## W3MoS8 (space group Pmm2), -3.6% biaxial strain in the (010) plane
CHGNet 0.3.0+D3(BJ) (machine-learned potential) results
average volume per atom: 17.0 Å³ per atom